Formula, Symmetry, Case, Method, Remark, Substitution energy [eV]
orthorhombic ordered Sn0.5Ge0.5N, No. 46, "indium substituting for tin, substituted fraction x = 1/8", MACE-MPA-0+D3(BJ) (machine-learned potential), -, 0.23
rhombohedral ordered SnS1.75Se0.25, No. 160, "chlorine substituting for sulfur (site 2 of 3), substituted fraction x = 1/14", PW91, doubtful: it includes the strain energy of another functional's geometry, -0.49
TaNb3CN3, P4mm, "Ti substituting for Ta, 1 in 4", PET-OMat-S (machine-learned potential), -, -1.23
GeSi2O6, C2, "Ga substituting for Si, 1 in 8", GGA-PBE, -, 5.56
Ti2CSn MAX phase, No. 194, "niobium substituting for titanium, biaxially strained by +1.6% in the ordered crystal's own (0001) plane, 1 out of 16", optB88-vdW, doubtful: it includes the strain energy of another functional's geometry, 0.62
trigonal Pb2SnSe3, No. 164, "gold substituting for tin, substituted fraction x = 1/4", GGA-PBE, doubtful, 1.66
monoclinic Cd2Zn4S3Te3, No. 8, "iodine substituting for tellurium (site 2 of 3), substituted fraction x = 1/9", GGA-PBE, -, 0.63
monoclinic MgSnO2, No. 6, "aluminum substituting for magnesium (site 2 of 3), substituted fraction x = 1/6", PBEsol+D3(BJ), doubtful: it includes the strain energy of another functional's geometry, 0.84